{"compound": "Pb3SnTi2O9", "space_group": "P4mm", "method": "DFT (r2SCAN)", "remark": "doubtful: it relaxed to a cell whose proportions differ from the given one's by over 8%", "ΔEf [eV atom⁻¹]": -2.21}
{"compound": "InSc4N5", "space_group": "R-3m", "method": "DFT-PBE", "harmonic mean of the directional hole effective masses [m0]": 0.400, "Hill-averaged shear modulus GH [GPa]": 128.8, "E_Hill [GPa]": 315.6, "elastic constant C11 [GPa]": 389.4, "elastic constant C12 [GPa]": 101.5}
{"compound": "CrMnO4", "space_group": "Cmmm", "system": "+1.6% [001] uniaxial strain", "method": "DFT-PBE", "maximum first-shell O–neighbour separation r_max [angstrom]": 1.911, "avg. transverse strain εT [%]": -0.487}
{"compound": "CSi3Sn2", "space_group": "P3m1", "system": "(0001) biaxial strain, ε = +3%", "method": "PET-OMat-S (machine-learned potential)", "E_strained − E_unstrained [meV per atom]": 17.13, "average in-plane stress (σxx + σyy)/2 (tensile > 0) [GPa]": 4.190}